First-principles data

formula  symmetry  functional  unit-cell edge length a [angstrom]  lattice constant b [angstrom]  length of lattice vector c [angstrom]  D_calc [g/cm3]  average nearest-neighbor distance ⟨d_NN⟩ [angstrom]  minimum distance between any two atoms [angstrom]
orthorhombic YSc5N6  #65  r2SCAN  4.591  13.72  4.590  4.567  2.243  2.184